First-principles data

a mean-field microkinetic model on r2SCAN+rVV10//rev-vdW-DF2 (worse than guessing on published processes) gives thermal ALD of Mo on Mo(110) from MoO2(acac)2, then H2 (doses: 10 Pa for 2 s then 100 Pa for 10 s, with 5 s purges, acac: acetylacetonate) (remark: this model missed its lab check; the model has no sink for the precursor's carbon, so any that stays limits growth; no growth of Mo, with solid MoC favoured; that may be false, as this functional puts deposition too far uphill) a net GPC (Mo, 200 °C) of 0.00 atoms/nm² and a net GPC (Mo, 300 °C) of 0.00 atoms/nm².

a mean-field microkinetic model on r2SCAN+rVV10//rev-vdW-DF2 (worse than guessing on published processes) gives thermal-mode ALD of Mo₃Si, step 1 MoO₂Cl₂, step 2 SiH₂I₂, on the Si-terminated Mo₃Si(110) growth surface (doses: 10 Pa for 2 s then 100 Pa for 10 s, with 5 s purges) (remark: this model missed its lab check; some by-products' volatility is assumed; saturation is unsure, as dense layers rebuild the surface; no growth of Mo3Si, with solid SiO2 favoured; that may be false, as this functional puts deposition too far uphill) a net GPC (Mo, 400 °C) of 0.00 atoms/nm² and a net GPC (Si, 400 °C) of 0.00 atoms/nm².

a mean-field microkinetic model on optB88-vdW//rev-vdW-DF2 (worse than guessing on published processes) gives thermal ALD of MoSi2 on Si-terminated tetragonal MoSi2(112) from MoCl4, then SiCl4, then H2 (doses: 10 Pa for 2 s then 100 Pa for 10 s then 100 Pa for 10 s, with 5 s purges) (remark: this model missed its lab check; some by-products' volatility is assumed; no growth of MoSi2; that may be false, as this functional puts deposition too far uphill) a net GPC (Mo, 100 °C) of 0.00 atoms/nm² and a net GPC (Si, 100 °C) of 0.00 atoms/nm².